Simulation summary

SiH3(NMe2) adsorbed on amorphous SiO2 with 4.1 F per nm², coverage 0.69 per nm², intact
functional: r2SCAN+rVV10
remark: one small patch, and a learned potential made the glass; the surface is metastable, as it has a lower form
shortest nonbonded distance from adsorbate H to surface Si: 2.86 Å